DFT-PBEsol predicts that the (001) surface of yttrium niobate [P2/c, #13] (5.3 Å thick) has a surface energy γ of 0.94 J/m2.
CHGNet 0.3.0 (machine-learned potential) gives the (11-20) surface of ordered Al0.5In0.5N [R3m, #160] (9.9 Å thick) a surface energy γ of 0.80 J/m2.
revPBE gives the (001) surface of Li4RhH4 [I4/m] (4.0 Å film) (remark: doubtful: it includes the strain energy of another functional's geometry) a surface energy γ of 0.62 J/m2.
PBE+D3(BJ) gives the (100) surface of ordered Ga0.8Al0.2P0.8As0.2 [Imm2, #44] (5.8 Å thick) (remark: doubtful: it includes the strain energy of another functional's geometry) a surface energy γ of 1.06 J/m2.